With HSE, we obtain for a neutral Ba vacancy in BaAu2Ga2 (P4/nmm) (40-atom cell, from the pure elements) (remark: doubtful: it includes the strain energy of another functional's geometry) a ΔEf of 3.18 eV.
With SOGGA, we obtain for a (0001)-oriented O1 Sn2 Ti6 surface (P-3m1, no. 164) (film thickness 14.2 Å) a computed bandgap of 0.00 eV.
Calculations on a Rh dopant on a Mo site (Rh_Mo) (site 1 of 2) in Mo1 N1 (P63/mmc, no. 194) (1/16 substitution) with optB86b-vdW (remark: doubtful: it includes the strain energy of another functional's geometry) yield a ΔE_sub of 2.09 eV.
Calculations on a (100)-oriented Pd3 Pt2 Zn2 surface (C2/m, no. 12) (film thickness 13.1 Å) with r²SCAN yield an electronic DOS in a window of about ±0.2 eV centered on the Fermi energy of 0.742 states/eV per atom.
Calculations on a (10-10)-oriented Br6 Cs2 Hg1 Sn1 surface (R-3, no. 148) (film thickness 9.2 Å) with r²SCAN (remark: doubtful: the cells may differ in a second way, such as a distortion that only some of them made, so their differences needn't come from the stated change) yield a CBM depth below vacuum of 3.76 eV.
With DFT-LDA, we obtain for a neutral Se vacancy (site 2 of 3) in WMo2S3Se3 (P3m1) (36-atom cell) a computed ε(lowest unoccupied) − ε(highest occupied) of 0.194 eV.
With sX-LDA, we obtain for a (10-10)-oriented F6 Pb1 Zn1 surface (R-3, no. 148) (film thickness 4.6 Å) a CBM depth below vacuum of 8.78 eV.
With BEEF-vdW, we obtain for HfZr2TiSe8 (C2/m) (remark: doubtful: it includes the strain energy of another functional's geometry) a Hf3TiSe8–Zr3TiSe8 mixing energy (R-3m endmembers as reference) of 0.250 meV/atom.